[rev-vdW-DF2] otherwise hydrogen-terminated Si(110) surface, band of the Ge-H stretch of GeH bonded to Ge and two Si (one mode per cell) at the reacting site after the step SiH3CH3(g) → SiH2CH3* + H* (at two bonded surface atoms (bare Ge and bare Ge)), slab model with a cell area of 1.3 nm² (remark: not checked against measurements; the product may have lower forms): surface-normal component of the infrared intensity per cell = 13 km/mol